Simulation summary

substitutional Si_Hf defect at the (010) 180° domain wall of Pca2_1 HfO2, locally Pbca boundary, tetragonal motif reversed, polar layers not offset, defect with charge 0 at (0, 0, 0) in the paraelectric parent cell, 53 Å² of boundary per defect, boundary motion via O ions crossing the metal-atom plane by r²SCAN+rVV10 (remark: not checked against measurements) → Ea for the wall step through the defect, easier direction 0.434 eV, domain-wall step barrier through the defect, harder direction 0.864 eV, overall barrier to wall passage through the defect, lower-barrier direction 1.219 eV, maximum cumulative energy rise as the domain wall passes the defect, harder direction 1.229 eV, domain-wall motion barrier without the defect, for the same wall area 0.826 eV
AlNi (Pm-3m), unsupported (111) film with a thickness of 0.74 nm, made, thickness 9 atomic layers, two Al-terminated surfaces, plus an ordered top-side N adlayer, areal density 7.1 at./nm², T = 300 K, I ∥ [1-21] by PBEsol on rescaled r²SCAN geometries (remark: not checked against measurements) → ballistic electrical conductance per unit width with a rigid -0.2 eV shift of the Fermi level 4.90 G₀/nm, ballistic electrical conductance per unit width with a rigid -0.1 eV shift of the Fermi level 5.53 G₀/nm, ballistic electrical conductance per unit width with a rigid +0.1 eV shift of the Fermi level 5.23 G₀/nm, ballistic electrical conductance per unit width with a rigid +0.2 eV shift of the Fermi level 4.57 G₀/nm
amorphous Ga-Zn oxide (Ga:Zn = 1:1), Zn atom (bonded to 4 O at 1.87 to 2.02 Å), defect-free, quenched sample 1 by r2SCAN (remark: such values missed their lab check; a learned potential made the glass) → C_Q(⁶⁷Zn) -18.1 MHz, EFG asymmetry parameter η 0.18
gas-phase reaction GaMe2(SMe) → GaMe2 + SMe by a collision-limit estimate on CCSD(T)//PBE0-D3(BJ) (remark: not checked against measurements) → upper-limit estimate of log10(k∞ / s⁻¹) at T = 200 °C -20.5, upper-limit estimate of log10(k∞ / s⁻¹) at T = 300 °C -13.7, upper-limit estimate of log10(k∞ / s⁻¹) at T = 400 °C -8.9
low-density amorphous InGaZnO4 (4.75 g/cm³), O atom (bonded to 2 Ga; to 3 Ga without the defect; 3.15 Å from the defect) at an O vacancy (charge +2; the missing O was bonded to 1 Ga and 2 Zn; nearest metals Ga at 2.5 Å, Zn at 2.8 Å, Zn at 2.9 Å, In at 3.0 Å and Ga at 3.7 Å) by r2SCAN (remark: such values missed their lab check; a learned potential made the glass) → ¹⁷O quadrupole coupling C_Q (eQV_zz/h) -6.79 MHz, EFG asymmetry parameter η 0.29
NiOZr3 (Cmcm), r²SCAN meta-GGA geometry, axes labelled b, c, a from longest to shortest by HSE06 + Boltzmann transport with a constant mean free path (remark: the same calculation in r2SCAN missed its lab check) → Hall carrier density at 295 K from the absolute value of the average Hall coefficient 6.41 ×10²² cm⁻³, μ_Hall/ℓ (T = 295 K, MFP ℓ in nm) 0.534 cm² V⁻¹ s⁻¹
In4Rh2Zr5 (Pbam), r²SCAN geometry, c < a < b setting by HSE06 → ⟨vF⟩ 5.77 ×10⁵ m/s
an O vacancy near the interface of amorphous HfO2 on amorphous InGaZn4O7, 3.1 Å into the amorphous HfO2 from interface 2, at a site bonded to 3 Hf + 1 Zn, Fermi level at the VBM of amorphous InGaZn4O7, against O2 molecules by HISS (remark: one site in one model; not checked against measurements) → formation energy, charge state +1 1.83 eV, formation energy, charge state 0 6.07 eV